## C₁₃H₁₂N₂O₃ in P-1, no. 2
r2SCAN+rVV10 results
pressure derivative of the band gap: -170 meV/GPa
calculated band-gap deformation potential dE_g/d ln V: 2.25 eV
calculated a_V (lowest direct gap): 2.39 eV
hydrostatic bulk modulus: 13.2 GPa

## Y₂RuF₂ in I4/mmm, no. 139
r2SCAN results
electric field gradient (EFG) V_zz at fluorine nuclei: 3.83 ×10²¹ V/m²
asymmetry parameter of the electric field gradient at F: 0.00

## AgCuScF₆ in C2/c, no. 15
HSE06 results
calculated direct band gap: 3.48 eV

## RbEuPSe₄ in P2₁/m, no. 11
r2SCAN+rVV10 results
Rb 4p orbital occupancy per atom: 6.0
VBM-referenced center of mass of the occupied Rb 4p partial DOS: -12.24 eV
Eu 5d orbital occupancy per atom: 1.4
Eu 4f orbital occupancy per atom: 6.9
VBM-referenced center of mass of the occupied Eu 4f partial DOS: -0.07 eV
P 3p orbital occupancy per atom: 2.9

## gamma-AgI
HSE06 results
calculated direct band gap: 2.50 eV
calculated energy gap including spin-orbit interaction: 2.22 eV
calculated minimum vertical band gap in the presence of SOC: 2.22 eV
expt.: band gap 2.8 eV (zincblende), band gap 2.82 eV (sphalerite, 300 K, direct)

## Ga₇Al₅ in C2/m, no. 12
r2SCAN results
volume: 17 Å^3/atom

## Sr₄Pd₃P in Pmm2, no. 25
r2SCAN results
interband imaginary permittivity ε″ at 0.5 eV: 26
interband imaginary permittivity ε″ at 0.75 eV: 40
interband imaginary permittivity ε″ at 1 eV: 20
interband imaginary permittivity ε″ at 1.25 eV: 14
interband imaginary permittivity ε″ at 1.5 eV: 11
interband imaginary permittivity ε″ at 2 eV: 9.4

## MgFe2O2(BO3) in Pbam
r2SCAN+U results
average Bader charge of Mg: 1.76 e
average Bader charge of Fe: 1.70 e
average Bader charge of B: 2.41 e
average Bader charge of O: -1.51 e